Computed values

## L21 Co2TaAl
r²SCAN results
second-largest principal plasma energy ħω_p as a fraction of the largest: 1
total solar absorptance of a smooth, flat surface: 54 %
daylight transmittance at a film thickness of 10 nm: 20 %
Q_LSP (−ε′/ε″) at 633 nm: 0.00
R(633 nm): 44 %
absolute reflectance anisotropy between polarizations at 633 nm: 0 points

## Y6Al2O (Fm-3m)
r²SCAN results
formation energy from the elements: -0.9 eV/atom